Simulation summary

Formula, System, Theory, Remark, Result
H-terminated Si(100)-(2×1) (one H per dimer atom), "etch step F2(g) → F (on the site's neighbour Si) + F (on the site's neighbour Si), with the surface's Si-Si and Si-Si parted (the first reaction of F2 near the C-Si back bond of (*Si)2(*SiH)CH; C in place of the reacting Si atom), in-plane cell area of 1.18 nm²", RPBE//r2SCAN+rVV10, not checked against measurements, reaction energy from separated reactants to product -4.78 eV
reaction Al(dmap)I* → Al(dmap)* + I* on Al-terminated Ni2Al3(10-11), dmap: 1-dimethylamino-2-propoxide, optB88-vdW//rev-vdW-DF2, this method puts whole depositions too far uphill, ΔrE for separately adsorbed species -0.03 eV